{"compound": "C-type yttrium sesquioxide", "system": "vacancy–Ge defect pair (V(O)–Ge(Y)), charge -2, spin 1/2, on the Y site with 6 O at a mean 2.28 Å, about C1 symmetry, nucleus: Y with 5 O at 2.20 to 2.36 Å and 1 Ge at 2.94 Å, 2.94 Å from the atom with the most spin", "method": "r2SCAN on HSE06 geometries", "remark": "the isotropic part lacks core polarization", "⁸⁹Y Fermi contact coupling a_iso [MHz]": -45.3, "A_dip(⁸⁹Y) (A∥ = A_iso + 2A_dip) [MHz]": -3.64}